DFT results

r2SCAN+rVV10 predicts that Zn2Si2O3(BO3)2 in P-4 has a mass density of 2.89 g/cm3, a formation energy with respect to competing phases of 118 meV/atom and a cohesive energy of the solid of 5.87 eV atom⁻¹.
DFT-r2SCAN predicts that CaSnSiO5 in C2/c has a mass density of 4.52 g/cm3, a formation energy with respect to competing phases of -3 meV/atom and a cohesive energy of the solid of 5.78 eV atom⁻¹. Experiment gives it a density of 4.3 g/cm³ (malayaite).